Q: What does r2SCAN with HSE06 band edges give for B on Ge's site in Al6Ge5 (R-3c) (site 18e at 0.35 0 0.25, in the growth that favours it most)?
A: The formation energy with Fermi level at valence band top (charge 0) is 1.04 eV and the formation energy with Fermi level at valence band top (charge -1) is 1.04 eV.

Q: What does r2SCAN with HSE06 band edges give for Mg on Y's site in YVO4 (I41/amd)?
A: The emission width at 300 K (electron capture at charge 0) is 0.54 eV.